Calculated properties

A (100)-cut slab of AuLaPtSi$_{2}$ (thickness ≈ 11 Å, indices referred to the ordered cell, Pd substituted for the outermost Au) was studied in HISS+SOC, where its calculated energy gap equals 0.00 eV.
Within PBEsol+SOC, Cd$_{3}$Gd (P6$_{3}$/mmc) is found to have an average DOS within approximately ±0.2 eV of the Fermi level of 0.776 states/eV per atom, a largest atomic spin magnetic moment of 6.800 μB and a max. abs. orbital moment on a single atom of 0.095 μB.
Within r2SCAN meta-GGA, a $\mathrm{Sr_{La}}$ center in LaNiO$_{3}$ (R$\bar{3}$c) (1-in-8 replacement) is found to have an average DOS within approximately ±0.4 eV of the Fermi level of 0.106 states/eV per atom, a spin polarization around the Fermi energy of 82.22 %, a net magnetic moment of the simulation cell (spin only) of 7 μB and a largest atomic spin magnetic moment of 0.926 μB.
MnMoP$_{2}$ (P6$_{3}$/mmc) was studied in r2SCAN meta-GGA (remark: doubtful), where its lowest Γ-point phonon frequency excluding acoustic modes (imaginary reported as negative) equals 125.7 1/cm.
BrSbSr$_{2}$ (I4$_{1}$/amd) was studied in r2SCAN meta-GGA (remark: doubtful), where its electron band mass equals 0.40 m₀.
The (100) face of Mo$_{4}$V$_{3}$ (I4/mmm) (7.6 Å slab) was studied in r2SCAN meta-GGA, where its surface energy per unit area equals 3.35 J m-2.
Within DFT (PBEsol), the (001) face of MoTa$_{3}$ (P2$_{1}$/m) (11.0 Å slab) is found to have a workfunction of 4.03 eV.
Within TASK, AlAs$_{4}$In$_{3}$ (Pm) is found to have a calculated largest eigenvalue gap in the neighborhood of the Fermi level of 1.240 eV and a calculated HOMO-LUMO gap of 1.240 eV.
The (100) face of CaO$_{2}$ (calcium peroxide) (Pna2$_{1}$) (10.5 Å slab) was studied in PBEsol+D3(BJ), where its calculated energy gap equals 2.72 eV.
Within DFT (PBEsol), a neutral $\mathrm{V_{Ge}}$ center (site 1 of 3) in CuGe$_{4}$Pt$_{3}$Y$_{2}$ (P$\bar{4}$m2) (calculated in a cell of 30 atoms) is found to have an average DOS within approximately ±0.4 eV of the Fermi level of 0.448 states/eV per atom.
ZrIrGa2 (Cmcm) was studied in HSE06 hybrid DFT, where its calculated energy gap equals 0.00 eV.
Within r2SCAN meta-GGA, a (10-10) film of Sr2Zn6Ga3 (about 13 Å thick (on the ordered crystal's own axes)) is found to have a workfunction of 3.27 eV.